Simulation summary

* TiVAs [P-62m], on the lattice of TiCrAs: DFT-r2SCAN mean distance to the closest neighbouring atom 2.479 Å, mean V-site bond distance (CN = 12) 2.723 Å
* Ta3Mn8Cd [P3m1]: PBEsol+DMFT calculated E_g 0.00 eV
* Mn2GeSe4 [I-42m], -2.4% uniaxial strain along [001]: DFT (LDA) net magnetization 0.00 μ_B/atom
* Y4SeS2 [R-3m]: SG4 density of states within about 0.2 eV of the Fermi energy 0.554 states/eV per atom
* K3TaSeTe3 [Cmc21], Cm site ordering, fraction of unlike pairs = 39%: SevenNet-0 (machine-learned potential) enthalpy of formation -0.87 eV per atom
* Li2MgSn [F-43m]: DFT (LDA) density of states within about 0.2 eV of the Fermi energy 0.066 states/eV per atom
* BaLaAgS3 [Cmcm]: DFT-PBEsol calculated lowest direct band-gap energy E_dir 2.019 eV
* ZnAsP [P3m1]: TM V/N 16.7 Å³ per atom
* ZrMoWO8 [Cm], uniaxially strained by +1.5% along [010]: G0W0+BSE binding energy of the first direct exciton 0.889 eV, real part of the complex refractive index at 589 nm with excitonic effects 2.039
* FePdAs [P4/nmm]: DFT-r2SCAN reflectivity at 589 nm 46.55 %, index of refraction n for 589 nm light 3.030, imaginary part of the refractive index at 589 nm 2.537, index of refraction n for 193 nm light 1.653, imaginary part of the refractive index at 193 nm 2.061
* FeRh2In [P4/mmm], P4/mmm site ordering, fraction of unlike pairs = 33%: DFT-PBEsol crystallographic density D_x 10.70 g/cc, mean distance to the closest neighbouring atom 2.632 Å
* Ta3WB3 [R3m], +0.75% uniaxial strain along [0001]: DFT-r2SCAN V/N 12.9 Å³ per atom